r²SCANh gives perovskite calcium hafnium oxide a calculated smallest direct band-gap energy Eg,dir of 5.94 eV, a calculated energy gap including spin-orbit interaction of 5.88 eV, a ρ of 7.00 g/cm3 and an energy relative to the most stable decomposition products of -38 meV per atom.